DFT results

crystal; case; functional; remark; IAO atomic charge of silicon in the electronic ground state [e]
SiO2 on Si(001) under 1.5% biaxial tension; "Si atom (bonded to 4 Si at 2.36 to 2.43 Å; 0.5 Å into the Si from the interface) in a stack"; hybrid DFT (HSE06); one small model of the interface; -0.18